Calculated properties

1. UCrLiSe4 (Imma, no. 74): DFT (r2SCAN) field gradient Vzz (Li) -0.04 ×10²¹ V/m², field gradient's asymmetry (Li) 0.09, quadrupole coupling size (Li) 0.039 MHz, highest NQR line (Li) 0.020 MHz, field gradient Vzz (Cr) -1.37 ×10²¹ V/m², field gradient's asymmetry (Cr) 0.23
2. RbLaGeSe4 (P21): r2SCAN+rVV10 field gradient Vzz (Rb) 2.43 ×10²¹ V/m², field gradient's asymmetry (Rb) 0.43, quadrupole coupling size (Rb) 7.86 MHz, highest NQR line (Rb) 4.05 MHz, field gradient Vzz (La) -6.62 ×10²¹ V/m², field gradient's asymmetry (La) 0.48